DFT results

Task: estimate the transition-state theory on r2SCAN+rVV10 result for the etch step (*N)2(*NH)SiF + HF(g) + NH3(g) → (*N)2SiF2···*NH2 + NH3(g) (HF adding across the Si-N back bond (to *NH), with NH3 as the proton's relay) on β-Si3N4(0001) with 6.0 F and 6.0 NH per nm² (1.50 nm² cell) (remark: this method missed its lab check on barriers; the products lie above the transition state).
Answer: log10 of the rate constant in s⁻¹ for reaction from the adsorbed state at 25 °C -8.1, log10 of the rate constant in s⁻¹ for reaction from the adsorbed state at 250 °C 0.1 and log10 of the rate constant in s⁻¹ for reaction from the adsorbed state at 600 °C 4.4

Task: estimate the transition-state theory on HSE06-D3(BJ)//r2SCAN+rVV10 with a ωB97M-V cluster correction result for the reaction H* + H* → H2(g) (recombinative desorption) at two bonded surface atoms (Ge-H and Sn-H) on hydrogen-covered germanium (110) surface (periodic surface cell, 1.36 nm²) (remark: r2SCAN+rVV10 missed its lab check on barriers; a higher saddle may lie on the way; the surface rearranged as it relaxed).
Answer: log10(k/s⁻¹) at 300 °C -5.0, log10(k/s⁻¹) at 400 °C -2.2 and log10(k/s⁻¹) at 500 °C -0.2

Q: What does transition-state theory on HSE06-D3(BJ)//r2SCAN+rVV10 with a ωB97M-V cluster correction give for the reaction H* + H* → H2(g) (recombinative desorption) at two neighbouring atoms of a step's edge (Ge-H and Ge-H) on Si(001)-(2×1):H with non-rebonded SB steps (periodic surface cell, 4.73 nm²) (remark: r2SCAN+rVV10 missed its lab check on barriers; a spin crossing wasn't calculated; a state with two lone dangling bonds may have a lower, spin-polarized form)?
A: The log10(k/s⁻¹) at 400 °C is -3.1, the log10(k/s⁻¹) at 600 °C is 0.8, the log10(k/s⁻¹) at 800 °C is 3.3 and the log10(k/s⁻¹) at 1000 °C is 4.9.

Q: What does transition-state theory on ωB97M-V//r2SCAN+rVV10 give for the reaction Si-H* + HfBr4 → Si-HfBr3* + HBr (ligand exchange on a hydrogen-ended surface) on H-terminated Si(100)-(2×1) with one H per dimer atom (periodic surface cell, 1.18 nm²) (remark: not checked against measurements; the products lie above the transition state)?
A: The log10 of the rate constant in s⁻¹ from the adsorbed state at 300 °C is -2.2 and the log10 of the rate constant in s⁻¹ from the adsorbed state at 400 °C is 0.2.

Q: What does transition-state theory on r2SCAN+rVV10 give for the reaction O-GaEt2* + H2O → O-GaEt(OH)* + C2H6 (co-reactant's ligand exchange; following O-H* + GaEt3 → O-GaEt2* + C2H6; the grafted Ga is bonded to one O and one OH of the surface) on low-cristobalite SiO₂(101) with 4.9 single silanol groups per square nanometre (periodic surface cell, 1.63 nm²) (remark: this method missed its lab check on barriers)?
A: The log10 of the rate constant in s⁻¹ from the adsorbed state at 400 °C is 4.3.

Q: What does transition-state theory on rev-vdW-DF2//r2SCAN+rVV10 give for the etch step (*Ge)(*GeH)2GeH + HF(g) + H2O(g) → (*Ge)(*GeH)GeHF + *GeH2 + H2O(g) (HF breaking the Ge-Ge chain bond, with H2O as the proton's relay) on Ge(110), with one H on each top Ge atom (1.36 nm² cell) (remark: r2SCAN+rVV10 missed its lab check on barriers; a lower path may exist)?
A: The log10 of the rate constant in s⁻¹ for reaction from the adsorbed state at 25 °C is -21.2, the log10 of the rate constant in s⁻¹ for reaction from the adsorbed state at 250 °C is -7.7 and the log10 of the rate constant in s⁻¹ for reaction from the adsorbed state at 600 °C is -0.6.

Q: What does transition-state theory on RPBE//r2SCAN+rVV10 give for the etch step *CoCl + *Cl → CoCl2(g) (the Co is an adatom, and takes Cl from the terrace) on Co(0001) with 7.1×10¹⁴ Cl/cm² on its terrace (0.84 nm^2 surface supercell) (remark: not checked against measurements; the products lie above the transition state)?
A: The log10(k/s⁻¹) for barrier crossing at 25 °C is 10.7, the log10(k/s⁻¹) for barrier crossing at 250 °C is 11.4 and the log10(k/s⁻¹) for barrier crossing at 600 °C is 11.8.

Task: estimate the transition-state theory on RPBE//r2SCAN+rVV10 result for the reaction Me* → CH2* + H* (ligand's decomposition on a metal; following CH4 → Me* + H) on bare Ru(0001) surface (periodic surface cell, 1.01 nm²).
Answer: log10(k/s⁻¹) at 100 °C 7.9, log10(k/s⁻¹) at 200 °C 8.9, log10(k/s⁻¹) at 300 °C 9.6 and log10(k/s⁻¹) at 400 °C 10.1